Simulation summary

According to RPBE//rev-vdW-DF2, CH3OH* dissociation into CH3* and OH* on Ru(0001) with 2.9 preadsorbed CH2CHCH2 per nm² (1.02 nm² of surface per periodic cell) (remark: the program warned about an electronic state; a lower path, on which other bonds change too, may exist; it binds differently on the clean surface) has an energy of the transition state less that on the clean surface, both relative to the gas of 0.27 eV. According to r²SCAN on HSE06 geometries, a substitutional W impurity at the Hf site in ferroelectric orthorhombic HfO2 (charge -3, spin 1/2, about C1 symmetry, nucleus: W with 5 O at 2.03 to 2.32 Å and 1 Hf at 2.92 Å, part of the defect and with the most spin) (remark: the electron may be partly the host's own) has a net spin on the atom (in its Voronoi cell) of 0.814 electrons. According to r²SCAN, a Ga atom (with a share of the trapped electrons; neighbours O at 1.85, 1.85 and 1.90 Å; nearest metal Zn at 2.53 Å; 2.56 Å from the defect) at interstitial H (charge -1; as a hydroxyl; nearest metals Zn at 2.3 Å, Zn at 2.4 Å, Zn at 2.6 Å, Ga at 2.6 Å and Zn at 2.6 Å) in amorphous gallium zinc oxide with an atomic Ga:Zn ratio of 1:5 (remark: such values missed their lab check; a learned potential made the glass; metals trap two of the electrons, and in HSE06 such forms are almost never as stable as charge +1; includes a lasting rearrangement of the glass) has a quadrupole coupling C_Q of ⁷¹Ga of 8.8 MHz and a field-gradient asymmetry η of 0.68. At the ωB97M-V/C-PCM//B3LYP-D4 level, the aqueous cleavage of the Si-O bond of Si(CH3)(OH)2-OH (a cluster model of a low-k organosilicate) by acid hydrolysis with H3O⁺ (3 further explicit waters, etchant at 1 mol/L, associative path) (remark: this method missed its lab check; probably too high, as the hydronium must stay beside the bond) shows a Gibbs energy barrier at 25 °C (largest rise from the reactants or any minimum reached first) of 74.5 kJ/mol and a log10 of the Eyring rate per bond in s⁻¹ (25 °C, 1 mol/L of etchant) of -0.3. At the r²SCAN molecular dynamics level, one impact of a neutral 15 eV Ar atom on reconstructed β-Si3N4(0001) surface, free of adsorbates (normal incidence, aimed 0.1 Å from the highest atom (N), path passing 0.10 Å from N at the top and 1.47 Å from Si 0.6 Å below the top, slab at 0 K, depth below the host's highest atom (negative above)) (remark: one trajectory, not a mean) shows a distance from the projectile to its nearest atom (at 111.8 fs) of 2.53 Å, a distance from the projectile to its nearest atom (at 125.8 fs) of 2.71 Å, a distance from the projectile to its nearest atom (at 139.8 fs) of 3.09 Å and a distance from the projectile to its nearest atom (at 153.8 fs) of 3.47 Å. According to RPBE//r²SCAN+rVV10, the reaction Hf(hfac)3* + F* + Hhfac(g) → Hf(hfac)4* + HF(g) at a top Hf atom (originally bonded to 6 F) on (-111)-oriented HfF4 surface (simulation cell with a 1.78 nm² cross-section parallel to the surface) (remark: not checked against measurements; a state may be metastable) has a reaction energy of the ligand's uptake of 0.24 eV. At the harmonic transition-state theory on rev-vdW-DF2 level, the surface reaction cyclo[CH(O)CHCHCH2CHCH](ads) → cyclo[CH(O)CHCHCHCHCH](ads) + H(ads) on Ir(100) (remark: this method missed its lab check on barriers) shows a log10 of the forward rate constant in s⁻¹ (200 °C) of 8.3, a log10 of the forward rate constant in s⁻¹ (300 °C) of 9.2, a log10 of the forward rate constant in s⁻¹ (400 °C) of 9.8 and a log10 of the backward rate constant in s⁻¹ (300 °C, per site at unit coverages) of 4.0. At the rev-vdW-DF2//r²SCAN+rVV10 level, the reaction O-H* + ZnEt2 → O-ZnEt* + C2H6 (first ligand exchange) on AlN(10-10) passivated with one OH group per top-layer Al and one H atom per top-layer N (calculated in a cell of 0.93 square nanometers) (remark: r2SCAN+rVV10 missed its lab check on barriers) shows an activation barrier (from the adsorbed state) of 0.69 eV, a transition-state energy (relative to the separated reactants) of 0.00 eV, a reverse barrier (from the adsorbed products) of 1.55 eV and an overall barrier (largest rise from any state to a later one, desorption included) of 0.69 eV. According to BEEF-vdW on rev-vdW-DF2 geometries, an ordered monolayer of the phosphonic acid C11H26NO3P (R-PO(OH)2 → RPO3H* + ½ H2, R = 11-aminoundecyl) on unfunctionalized RuAl(110) (3.19 × 10¹⁴ molecules/cm², 2 per cell) (remark: this kind of calculation missed its lab check; r2SCAN+rVV10's magnetism here may be an artefact; such changes were mostly too negative) has a change in work function on coating of -1.63 eV. At the PBEsol level, the band of the Si-O stretch of O bonded to Ru and Si (mixed with the bend of CH bonded to two C and Ru; C-C stretch of CH bonded to two C and Ru; 2 modes per cell) at the reacting site before the step O-Ru(C5H5)* + H2O → O-Ru(OH)* + CpH (earlier: RuCp2 binds at O-H and loses Cp as CpH) on α-cristobalite SiO2(101) surface with 4.9 single silanol groups per nm² (cell covering 1.6 square nanometres) (remark: not checked against measurements; rough, from few k-points) shows an infrared intensity (per cell, summed over both in-plane directions) of 21 km/mol. At the r²SCAN-D4//ωB97X-D3(BJ) level, the pre-reactive complex for gas-phase ligand exchange between CoCl2 and SiH2I2 to form CoClI and SiH2ClI (quartet state) (remark: not checked against measurements) shows an enthalpy at 298 K relative to the separated reactants of -52.1 kJ/mol. According to r²SCAN on HSE06 geometries, a substitutional Fe impurity at the Ga site paired with a substitutional C impurity at the O site in monoclinic Ga2O3 (charge +3, spin 2, on the Ga site with 6 O at a mean 2.00 Å and the O site with 3 Ga at a mean 1.87 Å, about Cs symmetry, nucleus: Fe with 3 O at 1.97 to 2.15 Å and 1 C at 2.49 Å, part of the defect and with the most spin) has a net spin on the atom (in its Voronoi cell) of 3.578 electrons. At the HISS level, Se on C's site in C (Fd-3m) (net spin 1 μB at charge -1 and 0 μB at charge -2, in a metastable form at charge -1) (remark: such values missed their lab check) shows a relaxation energy (charge -1, from the geometry of charge -2) of 0.74 eV, a Huang Rhys factor (charge -1, from the geometry of charge -2) of 12, an effective phonon energy (charge -1, along the -1/-2 configuration coordinate) of 63 meV, a relaxation energy (charge -2, from the geometry of charge -1) of 0.77 eV, a Huang Rhys factor (charge -2, from the geometry of charge -1) of 14 and an effective phonon energy (charge -2, along the -1/-2 configuration coordinate) of 56 meV. At the ωB97M-V/SMD//B3LYP-D4 level, In–As bond oxidation in In(OH)2(H2O)-AsH2 (InAs cluster model) by aqueous H2O2 (multistep oxidation pathway, [etchant] = 1 M, without additional explicit water) (remark: this method missed its lab check; B3LYP-D4 and ωB97M-V disagree, so the saddle may be misplaced; probably too high, as this functional overestimates saddles with a long O-O bond; the metal has fewer neighbors than in many solids, so may react far more easily than its film; the metal may hold too few waters; ωB97M-V's barriers on metals are below measured ones) shows a Gibbs energy barrier at 25 °C (largest rise from the reactants or any minimum reached first) of 127.8 kJ/mol and a log10 of the Eyring rate per bond in s⁻¹ (25 °C, 1 mol/L of etchant) of -9.6. According to r²SCAN, interstitial C paired with a substitutional Mg impurity at the Si site in 4H-CSi (Si site with quasi-cubic stacking, spin magnetic moments of 1 μB in the +1 charge state and 0 μB in the 0 charge state, with the +1 state in a metastable atomic configuration) (remark: one charge would lose its carrier to a band; such barriers missed their lab check, and real ones can be far lower) has a classical capture barrier from the configuration-coordinate curves (hole capture at charge 0) of 0.06 eV and a Marcus capture barrier (hole capture at charge 0) of 0.06 eV. At the rev-vdW-DF2 level, the reaction SiClN(CH3)2* → N(CH3)2* + SiCl* on Ni/Si-terminated NiSi(010) (axes b < a < c) shows a N-Si distance in the transition state (breaking bond) of 2.66 Å, a magnitude of the transition state's imaginary frequency (rigid slab) of 144 cm-1, a net Bader charge on the adsorbate in the transition state of -0.52 e and a zero-point correction to the forward barrier of -0.05 eV.